Calculated properties

formula; symmetry; case; method; remark; workfunction [eV]
SrMgPd; -; (100) film, roughly 8 angstroms thick; HSE06; -; 3.57
tetragonal Cu2InFeSe4; I-42m; (100) surface, 5.6-Å-thick slab; PBEsol; -; 4.97
cubic TaMnCo2; Fm-3m; (110) surface, 4.2-Å-thick slab; HISS; doubtful: the result may owe much to the strain of another method's geometry; 4.82
Cu5Al; P-62m; (10-10) surface, 3.8 Å film; r2SCAN+D4; -; 4.26
CrIr; P4/mmm; (101) surface, 8.6 Å film; r2SCAN; doubtful: the cells may be in different spin or electronic states, so their differences needn't come from the stated change; 5.13
tetragonal AuCu2; I41/amd; (001) surface, 23.0-Å-thick slab; HISS; -; 4.66
tetragonal Pt4PdNi5; P4/mmm; (110) surface, 7.6-Å-thick slab; PBEsol; -; 5.33
hexagonal RuNi2Cu; P-6m2; (11-20) surface, 7.7-Å-thick slab; r2SCAN; -; 4.58